Simulation summary

formula & symmetry & case & functional & remark & result \\
\hline
kalsilite KAlSiO$_{4}$ & P31c & -3% (0001) biaxial strain & PET-OMat-S (machine-learned potential) & - & strain energy 10.73 meV atom⁻¹; ⟨σ$_{∥}$⟩ (tension positive) -4.028 GPa \\
Al4GeSiS10 & Pmn21 & +1.6% biaxial strain in the (001) plane, other dimensions held & GGA-PBE & - & strain energy 3.695 meV atom⁻¹; ⟨σ$_{∥}$⟩ (tension positive) 1.925 GPa \\
Si$_{8}$C$_{7}$Ge & Pm & +2% (100) biaxial strain & GGA-PBEsol & doubtful & strain energy 10.06 meV atom⁻¹ \\
KLiSe & P4/nmm & -0.8% uniaxial deformation along [100] & PET-OMat-S (machine-learned potential) & - & strain energy 0.204 meV atom⁻¹; uniaxial normal stress (compression negative) -0.322 GPa \\
Hf$_{2}$ZrTiO$_{8}$ & C2/m & -2.25% (001) biaxial strain & PET-OMAD-S+D3(BJ) (machine-learned potential) & - & strain energy 11.52 meV atom⁻¹; ⟨σ$_{∥}$⟩ (tension positive) -6.761 GPa \\
MoAl$_{12}$ & Im$\bar{3}$ & -1% uniaxial deformation along [111] & SevenNet-0 (machine-learned potential) & - & strain energy 0.284 meV atom⁻¹; uniaxial normal stress (compression negative) -0.530 GPa \\
TiTa$_{4}$NbC$_{6}$ & P3m1 & +2.4% [0001] uniaxial strain, lateral dimensions fixed & PET-OMat-S (machine-learned potential) & - & strain energy 9.416 meV atom⁻¹; uniaxial normal stress (compression negative) 11.21 GPa \\
Li2MnFeO4 & P2 & -1% biaxial strain in the (001) plane & PET-OMat-S (machine-learned potential) & - & strain energy 1.195 meV atom⁻¹; ⟨σ$_{∥}$⟩ (tension positive) -2.065 GPa \\
ScTeCl & - & ultrathin sheet, uniaxially strained in-plane by +3.6%, normal to a shortest lattice vector, remaining dimensions unchanged & DFT-LDA & - & strain energy 1.197 meV atom⁻¹; in-plane uniaxial stress (+ tensile, − compressive) 0.267 N/m \\
Mn$_{3}$NiN & Pm$\bar{3}$m & +1.5% [001] uniaxial strain, lateral dimensions fixed & SevenNet-l3i5 (machine-learned potential) & - & strain energy 1.431 meV atom⁻¹; uniaxial normal stress (compression negative) 2.568 GPa \\
Ti$_{2}$NbGe$_{6}$ & C222 & (010) in-plane biaxial strain of -3%, no out-of-plane cell relaxation & PET-OMat-S (machine-learned potential) & - & strain energy 32.91 meV atom⁻¹; ⟨σ$_{∥}$⟩ (tension positive) -11.60 GPa \\
W$_{3}$MoS$_{8}$ & P$\bar{6}$m2 & -1.2% (0001) biaxial strain & PET-OMat-S+D3(BJ) (machine-learned potential) & - & strain energy 4.394 meV atom⁻¹; ⟨σ$_{∥}$⟩ (tension positive) -3.417 GPa \\